| formula | space group | system | method | remark | result |
|---|---|---|---|---|---|
| the reaction SiCl4* → SiCl3* + Cl* on Si-terminated C49-TiSi2(021) (axes a < c < b) | - | - | RPBE//rev-vdW-DF2 | DFT didn't follow the whole path; the reactant is unbound in this method, so this means little | energy barrier for the surface reaction from the adsorbed initial state 0.99 eV |
| chd adsorbed on Rh(111) precovered with 1.9 acac per nm² | - | 1.57 nm² cell, acac: acetylacetonate, chd: 1,3-cyclohexadiene | RPBE//rev-vdW-DF2 | the same calculation in rev-vdW-DF2 missed its lab check on clean surfaces | adsorption energy E_ads (negative = bound) 0.21 eV |
| diffusion of Ni along the fcc Al Σ5 (310)[001] symmetric tilt GB | - | - | PBEsol | the same calculation in r2SCAN missed its lab check | substitutional Ni energy relative to the most stable Ni site there 0.46 eV; energy of the Ni–vacancy complex on Al sites above the most stable Ni configuration there 0.72 eV; Ni interstitial(cy) energy relative to the Ni ground-state configuration there 0.00 eV |
| the gas-phase reaction GaH2(NEtMe) → GaH(NEtMe) + H | - | - | a collision-limit estimate on CCSD(T)//PBE0-D3(BJ) | not checked against measurements | upper limit of log10 k∞ (k∞ in s⁻¹) at 200 °C -21.9; upper limit of log10 k∞ (k∞ in s⁻¹) at 300 °C -15.2; upper limit of log10 k∞ (k∞ in s⁻¹) at 400 °C -10.5 |
| hexagonal SiC (4H, P6₃mc) containing 7.6×10²⁰ Ge atoms/cm³ in place of 1.56% of the Si atoms | - | periodic supercell, dopant charge state q = 0, h site next to 4 C, undoped r2SCAN cell parameters, site point group 3m, SOC not included | HSE06 on r2SCAN geometries | not checked against measurements; another form is close in energy, and other methods may prefer it | doping-induced valence band edge shift (aligned at the host cores) 0.004 eV; valence-band-edge spectral weight after doping 99 %; projection of the VBM state onto Ge 0.6 %; doping-induced conduction band edge shift (aligned at the host cores) 0.011 eV; fraction of spectral weight preserved at the conduction band edge 98 %; percentage contribution of germanium to the conduction band minimum (CBM) 0.9 % |
| bare Ru(0001) slab | - | C atom (bonded to H, 2 C and Ru; one of 5 alike) of intact adsorbed Ru(EtCp)2, at a coverage of 0.99/nm² | r2SCAN ΔSCF on r2SCAN+rVV10 geometries | its lab check passed, but had no case like this; at best metastable, as a reacted form is lower; the hole is probably overscreened in this small cell; a charge-transfer final state, so the main line may lie higher | binding energy of the C 1s photoemission line (zero at the Fermi level, calibrated using one measured line) 285.28 eV |
| free pair of neutral chlorine and potassium atoms | - | most stable electronic state found, E = 0 for the dissociated atoms | scalar-relativistic Hartree-Fock | not checked against measurements | pair potential V(r) at r = 1 Å 91.77 eV; pair potential V(r) at r = 1.1 Å 61.65 eV; pair potential V(r) at r = 1.2 Å 43.13 eV; pair potential V(r) at r = 1.3 Å 31.24 eV; pair potential V(r) at r = 1.4 Å 22.89 eV; pair potential V(r) at r = 1.5 Å 16.95 eV |
| W(110) (clean surface) | - | reaction Si2Cl6 → SiCl3* + SiCl3*, surface cell area 1.13 nm² | optB88-vdW//r2SCAN+rVV10 | not checked against measurements | reaction energy from the separated reactants to the adsorbed products -3.84 eV |
| amorphous ternary oxide containing indium and zinc in a mole ratio of 1 to 3 | - | O atom (bonded to 2 In and 2 Zn; 3.35 Å from the defect) at an O vacancy holding one H (charge +1; as H on metal; the missing O was bonded to 1 In and 3 Zn; nearest metals Zn at 1.9 Å, In at 2.1 Å, Zn at 2.3 Å, Zn at 2.8 Å and Zn at 3.2 Å) | r2SCAN | such values missed their lab check; a learned potential made the glass | nuclear quadrupole coupling constant C_Q of ¹⁷O 3.07 MHz; asymmetry parameter of the nuclear quadrupole interaction 0.19 |
| La-doped tetragonal (P42/nmc) Hf0.75Zr0.25O2 with La on 12.5% of cation sites and compensating vacancies on 3.12% of O sites | - | σ = 0, single SQS configuration, Hf21Zr7La4O62 | LDA | not checked against measurements; the tetragonal cell is distorted, and is tetragonal only on average; nearer to cubic than to tetragonal | calculated band gap Eg (counting any defect levels) 3.99 eV |
| *Mo(CO)2 → *Mo(CO) + *CO on the Si-terminated (112) facet of tetragonal-phase MoSi2 | - | - | harmonic transition-state theory on r2SCAN+rVV10//rev-vdW-DF2 | the same calculation in rev-vdW-DF2 missed its lab check on barriers | log₁₀ of the forward rate constant kf (s⁻¹) at 200 °C -4.3; log₁₀ of the forward rate constant kf (s⁻¹) at 300 °C -1.3; log₁₀ of the forward rate constant kf (s⁻¹) at 400 °C 0.8; log10 of the reverse rate constant in s⁻¹ at 300 °C, per site at unit coverages 10.1 |
| elemental silicon (Si) | - | O_i-Se_Si complex, charge +1, Cs symmetry, local vibrational mode: the highest of 2, an asymmetric Si-O-Si stretch | r2SCAN | - | harmonic ¹⁶O → ¹⁸O isotope shift for the defect O atom -50.4 cm-1 |
| gas-phase dissociative electron attachment e⁻ + Ru(iPrCp) → Ru + iPrCp⁻ | - | - | r2SCAN-D4//ωB97X-D3(BJ) | not checked against measurements; an atom's spin-orbit lowering may be too small | thermochemical threshold Eth(0 K) 1.49 eV |
| AlEt3 adsorbed on bare Si0.5Ge0.5(100), with buckled dimers (p(2×2)) | - | coverage 0.82 per nm², reacted: split into AlC4H10 (on Ge) and C2H5 (on Si), 1 Al-C bond opened | rev-vdW-DF2//r2SCAN+rVV10 | the same calculation in r2SCAN+rVV10 missed its lab check; one random arrangement of the alloy; counts from the monomer, though the vapour can be largely dimers; other products may be lower | reactive adsorption energy from the gas (negative if exothermic) -2.39 eV |
| gas-phase reaction Ru(EtCp)(dmpd) + Si(OH)(NH2)3 → Ru(OSi(NH2)3)(EtCp) + Hdmpd | - | second reactant: a molecular model of a silanol on nitride; surface modeled: silicon nitride; Hdmpd: 2,4-dimethyl-1,3-pentadiene, dmpd: 2,4-dimethylpentadienyl | ωB97X-D3(BJ) | - | length of the newly formed H–C bond in the second product 1.10 angstrom; Mayer bond order of the new H-C bond in the second product 0.96 |
| zinc-blende GaAs | F-43m | Sc on Ga's site, with the pure elements as reservoirs | HSE06 | a hybrid suits this metal reservoir poorly; not checked against measurements | formation energy with the Fermi level at midgap -0.56 eV; defect charge state q (EF at midgap) 0.00 e; formation energy E_f of the defect with charge 0 for a Fermi level at the top of the valence band -0.56 eV |
| the aqueous equilibrium [MoO3(C2H3O2)(OH)]²⁻ + C2H4O2 ⇌ [MoO3(C2H3O2)2(H2O)]²⁻ | - | ligand, in any protonation state: acetate | r2SCAN-D4/SMD//B3LYP-D4 with 12 explicit outer waters | not checked against measurements, and ωB97M-V/SMD's mean absolute error on binding constants is 1.8 log units; a species often fell apart among outer waters | log10(Keq) at T = 25 °C 2.7 |
| Ga-doped wurtzite Al0.75Sc0.25N with Ga on 16.7% of cation sites | - | uniform switching path through layered-hexagonal, (0001) film, ε_biax = 0%, one quasirandom Al28Sc12Ga8N48 cell | LDA | the same calculation in r2SCAN+rVV10 missed its lab check; real films switch at far lower fields | forward intrinsic coercive field (maximum-slope estimate from the switching path) 26.6 MV/cm; homogeneous-switching coercive field from the path's steepest slope, backward 26.3 MV/cm |
| gaseous GeH2(C2H4) | - | name: (ethylene)dihydridogermanium | ωB97M-V//ωB97X-D3(BJ) | - | energy change of the cation on relaxation from the neutral geometry -0.52 eV |
| reaction CH* → C* + H* on Si-terminated tetragonal WSi2(112) | - | - | harmonic transition-state theory on rev-vdW-DF2 | this method missed its lab check on barriers; the surface itself rearranges | log₁₀ of the forward rate constant kf (s⁻¹) at 200 °C -5.4; log₁₀ of the forward rate constant kf (s⁻¹) at 300 °C -2.1; log₁₀ of the forward rate constant kf (s⁻¹) at 400 °C 0.2; log10 of the reverse rate constant in s⁻¹ at 300 °C, per site at unit coverages 4.2 |
| Cu(111) (clean surface) | - | reaction Hf(NMe2)4 → Hf(NMe2)3* + NMe2* (Hf(NMe2)4 = tetrakis(dimethylamido)hafnium) at a full inhibitor layer of methanesulfonic acid (bound by MeSO3H → CH3SO3* + ½ H2; 5.4 per nm²), 10 Pa gas pressure, 1.48 nm² cell | transition-state theory on optB88-vdW//r2SCAN+rVV10 | not checked against measurements; a by-product's leaving isn't counted; a lower path may exist; other bonds change too; the inhibitors move aside, over an unknown barrier; the product can fall back, so it assumes a further step that takes 1 s; the reference layer relaxed to a lower form; with estimated vibrations | log10 of the net rate per site in s⁻¹ at 150 °C, ignoring competing reactions -19.7; log10 of the net rate per site in s⁻¹ at 250 °C, ignoring competing reactions -19.4; log10 of the net rate per site in s⁻¹ at 350 °C, ignoring competing reactions -19.3 |
| CuAu-I ordered In0.5Ga0.5As | P-4m2 | Vac_As defect, In and Ga in alternate (001) planes (the real alloy is mostly random), charge +1, atom: As with 2 Ga at 2.41 to 2.50 Å and 2 In at 2.64 to 2.67 Å, 4.0 Å from the defect | r2SCAN | the vacancy's electrons may be shared out unevenly | ground-state partial charge on arsenic from Bader analysis -0.68 e; change in As Bader charge relative to the perfect crystal 0.01 e |
| single interstitial Zn atom in a-LaAlO3 | - | charge state q = 0, lowest-energy site per supercell, averaged over supercells | r2SCAN | this method missed its lab check; a learned potential made the glass | shortest interatomic distance from Zn 1.96 angstrom |
| free pair of neutral molybdenum and technetium atoms | - | for the lowest-energy unrestricted determinant found | scalar-relativistic ωB97M-V | unlike r2SCAN's | net number of unpaired spins at a separation of 0.3 Å 1; net number of unpaired spins at a separation of 0.45 Å 1; net number of unpaired spins at a separation of 0.5 Å 1 |